Calculated properties

oxygen vacancy near the a-Al₂O₃/a-InGaZn₄O₇ interface, 6.4 Å into the a-InGaZn₄O₇ from interface 1 by TASK (remark: one site in one model; a metastable level in HSE06; the glass itself may hold the carrier; a lower structure may be missing; the same calculation in HSE06 missed its lab check) → transition level above valence band of amorphous InGaZn4O7 (+2/+1) 1.45 eV
near-interface N_O in an a-HfO₂/a-InGaZn₄O₇ stack, 2.7 Å into the a-InGaZn₄O₇ from interface 1 by TASK (remark: one site in one model; the same calculation in HSE06 missed its lab check) → transition level above valence band of amorphous InGaZn4O7 (0/-1) 1.13 eV